Simulation summary

LDA gives V2W2Si3Ge [Pm, No. 6] a density of states within about 0.2 eV of the Fermi level of 0.612 states/eV per atom.
vdW-DF predicts that InZrSeS [R3m, No. 160] has a density of states within about 0.2 eV of the Fermi level of 0.503 states/eV per atom and a mean Fermi velocity of 4.288 10⁵ m/s.
PBEsol predicts that ZnCoLu [Imma, No. 74] has a density of states within about 0.2 eV of the Fermi level of 0.649 states/eV per atom, a shear modulus (Hill average) of 55.80 GPa, a Young's modulus (Hill average) of 145.2 GPa, a Poisson's ratio (Hill average) of 0.301, a longitudinal speed of sound in a polycrystal of 4.251 km/s and a transverse speed of sound in a polycrystal of 2.268 km/s.
HSE06 predicts that γ-Nb4N3 has a density of states within about 0.2 eV of the Fermi level of 0.291 states/eV per atom.
LDA gives CuSr2O3 [Immm, No. 71] ((001)-plane biaxial strain: +2.4%, cell clamped out of plane) a density of states within about 0.2 eV of the Fermi level of 0.119 states/eV per atom.
PBEsol+SOC predicts that AlRh2Li [Fm-3m, No. 225] has a density of states within about 0.2 eV of the Fermi level of 0.729 states/eV per atom and a mean Fermi velocity of 5.254 10⁵ m/s.
r2SCAN+D3(BJ) gives Zn3Au2 [R-3m, No. 166] a density of states within about 0.2 eV of the Fermi level of 0.202 states/eV per atom.
HISS gives Mo2Ti3 [R-3m, No. 166] a density of states within about 0.2 eV of the Fermi level of 0.579 states/eV per atom, a shear modulus (Hill average) of 71.53 GPa, a Young's modulus (Hill average) of 189.3 GPa, an elastic constant C11 of 273.7 GPa, an elastic constant C12 of 157.3 GPa and an elastic constant C13 of 102.0 GPa.
HSE06 predicts that CuRuBa2N [P4/mmm, No. 123] has a density of states within about 0.2 eV of the Fermi level of 0.273 states/eV per atom.
LDA gives Au5Sn [R32] (+1.5% uniaxial strain along [0001]) a density of states within about 0.2 eV of the Fermi level of 0.257 states/eV per atom.
PBEsol gives NiIrW6 [Pm-3, No. 200] (in the Nb6IrNi lattice) a density of states within about 0.2 eV of the Fermi level of 1.284 states/eV per atom.
SCAN+rVV10 predicts that Nb2Pt3 [I4/mmm] has a density of states within about 0.2 eV of the Fermi level of 0.809 states/eV per atom.
revTPSS predicts that NiAu3 [P4/mmm] has a density of states within about 0.2 eV of the Fermi level of 0.599 states/eV per atom.
OFR2 predicts that In6Ir [P4/mmm, No. 123] (+3% biaxial strain parallel to (110)) has a density of states within about 0.2 eV of the Fermi level of 0.479 states/eV per atom.
OFR2 gives Rh2NiInB [P4/mmm] (remark: doubtful: the average over energy may be far from the value at the Fermi level itself, and can even change the other way) a density of states within about 0.2 eV of the Fermi level of 0.217 states/eV per atom.
rSCAN gives CuLaN [P42/mmc, No. 131] a density of states within about 0.2 eV of the Fermi level of 0.640 states/eV per atom.